First-principles data

| formula | symmetry | system | method | remark | lowest zone-center optical phonon frequency (negative if imaginary) [cm-1] |
|---|---|---|---|---|---|
| Pb3TaTi2O9 | P-3m1 | - | MACE-MPA-0 (machine-learned potential) | - | -75.26 |
| tetragonal TlAuSe | P4/nmm, #129 | - | optB88-vdW | doubtful: it relaxed to a cell whose proportions differ from the given one's by over 8% | -32.48 |
| Ta5Ag3 | Cmm2 | - | PET-MAD-S 1.6 (machine-learned potential) | - | 15.55 |
| cubic MnFe₇ | Im3̄m, #229 | - | HSE06 | doubtful | 98.51 |
| LiVIrAl | F-43m | - | optB86b-vdW | - | 209.2 |
| cubic Ca₈Pd | Fm3̄m, #225 | - | HISS | - | 64.66 |
| MoWO6 | P4mm | -2% biaxial strain in the (001) plane | r²SCAN | - | -161.5 |
| orthorhombic Co₂BiSbO₈ | Immm, #71 | - | MACE-MPA-0 (machine-learned potential) | - | 52.47 |